compound, case, theory, remark, share of sites whose stable charge is 0 [%], share of sites whose stable charge is +2 [%]
oxygen vacancy (V_O) in a-InGaZnO4, "64 potential electron traps sampled, Fermi level at the conduction band bottom", HISS, a learned potential made the glass; not checked against measurements, 62, 38